DFT results

crystal & symmetry & case & functional & result \\
\hline
Sr$_2$OBr$_2$ & Ibam & Cl dopant on an O site, site fraction 1/6 & r²SCAN & a 7.169 Å; lattice parameter b 12.15 Å; lattice parameter c 6.590 Å; average distance from the impurity site to the 4 nearest atoms 2.882 Å; atomic volume change ΔΩ/Ω$_0$ 4.330 % \\
Ni$_2$ErP$_2$ & I4/mmm & Zn dopant on a Ni site, dopant: Zn, 25% & PBEsol & a 3.835 Å; lattice parameter c 9.548 Å; average distance from the impurity site to the 4 nearest atoms 2.349 Å; atomic volume change ΔΩ/Ω$_0$ 4.011 % \\
Sc$_2$GeSb$_2$Te$_7$ & P$\bar{3}$m1 & Se dopant on a Te site (next to 3 Sc), site fraction 1/21 & r2SCAN+rVV10 & a 4.192 Å; lattice parameter c 24.12 Å; average distance from the impurity site to the 3 nearest atoms 2.632 Å; atomic volume change ΔΩ/Ω$_0$ -0.690 % \\
Cu$_2$NaK$_3$P$_2$ & Pm & - & r²SCAN & a 5.958 Å; lattice parameter b 5.511 Å; lattice parameter c 6.195 Å \\